InVO4 (space group I41/a) by DD-RSH-CAM with spin-orbit coupling -> offset of the lowest direct gap above the band gap calculated with DD-RSH-CAM 0.13 eV
BaTe2O7 (space group P2/c) by DD-RSH-CAM with spin-orbit coupling -> offset of the lowest direct gap above the band gap calculated with DD-RSH-CAM 0.05 eV
SrO2 (space group R-3) by DD-RSH-CAM with spin-orbit coupling -> offset of the lowest direct gap above the band gap calculated with DD-RSH-CAM 0.02 eV
BiOF (space group I41md) by DD-RSH-CAM with spin-orbit coupling -> offset of the lowest direct gap above the band gap calculated with DD-RSH-CAM 0.00 eV
SrCO3 (space group P63/m) by DD-RSH-CAM with spin-orbit coupling -> offset of the lowest direct gap above the band gap calculated with DD-RSH-CAM 0.00 eV
Mg3Al3N5 (space group P1) by DD-RSH-CAM -> offset of the lowest direct gap above the band gap calculated with DD-RSH-CAM 0.04 eV
β-Ca2SiO4 (space group P21/c) by DD-RSH-CAM -> offset of the lowest direct gap above the band gap calculated with DD-RSH-CAM 0.00 eV
Cs2Mg2Be3F12 (space group P213) by DD-RSH-CAM with spin-orbit coupling -> offset of the lowest direct gap above the band gap calculated with DD-RSH-CAM 0.02 eV
Ba2Sr3(BO3)3Br (space group C2221) by DD-RSH-CAM with spin-orbit coupling -> offset of the lowest direct gap above the band gap calculated with DD-RSH-CAM 0.10 eV
MgAlBO4 (space group Pnma) by DD-RSH-CAM -> offset of the lowest direct gap above the band gap calculated with DD-RSH-CAM 0.07 eV
LiLuO2 (space group R-3m) by DD-RSH-CAM with spin-orbit coupling -> offset of the lowest direct gap above the band gap calculated with DD-RSH-CAM 0.12 eV
Si2O3NH (space group R3m) by DD-RSH-CAM -> offset of the lowest direct gap above the band gap calculated with DD-RSH-CAM 0.20 eV
orthorhombic NbO(PO4) by DD-RSH-CAM with spin-orbit coupling -> offset of the lowest direct gap above the band gap calculated with DD-RSH-CAM 0.00 eV
wurtzite MgSe (space group P63mc) by DD-RSH-CAM with spin-orbit coupling -> offset of the lowest direct gap above the band gap calculated with DD-RSH-CAM 0.00 eV
Au2AlP3S12 (space group P-42m) by DD-RSH-CAM with spin-orbit coupling -> offset of the lowest direct gap above the band gap calculated with DD-RSH-CAM 0.56 eV
AlPO4 (space group P2) by DD-RSH-CAM -> offset of the lowest direct gap above the band gap calculated with DD-RSH-CAM 0.03 eV
defect chalcopyrite CdGa2Se4 by DD-RSH-CAM with spin-orbit coupling -> offset of the lowest direct gap above the band gap calculated with DD-RSH-CAM 0.00 eV
BaSrYTaO6 (space group R3) by DD-RSH-CAM with spin-orbit coupling -> offset of the lowest direct gap above the band gap calculated with DD-RSH-CAM 0.12 eV
MgSiO3 (space group Fddd) by DD-RSH-CAM -> offset of the lowest direct gap above the band gap calculated with DD-RSH-CAM 0.00 eV
Rb3AsTeSeS2 (space group P21/c) by DD-RSH-CAM with spin-orbit coupling -> offset of the lowest direct gap above the band gap calculated with DD-RSH-CAM 0.00 eV
LaF3 (space group Pmmn) by DD-RSH-CAM with spin-orbit coupling -> offset of the lowest direct gap above the band gap calculated with DD-RSH-CAM 0.49 eV
ZrIBr (space group P31m) by DD-RSH-CAM with spin-orbit coupling -> offset of the lowest direct gap above the band gap calculated with DD-RSH-CAM 0.14 eV
BeAlZrBO6 (space group P-1) by DD-RSH-CAM with spin-orbit coupling -> offset of the lowest direct gap above the band gap calculated with DD-RSH-CAM 0.00 eV
BeCN2 (space group I-42d) by DD-RSH-CAM -> offset of the lowest direct gap above the band gap calculated with DD-RSH-CAM 0.06 eV